NaIBr$_2$ (P6$_3$/mmc) by rSCAN => computed band-gap energy 1.38 eV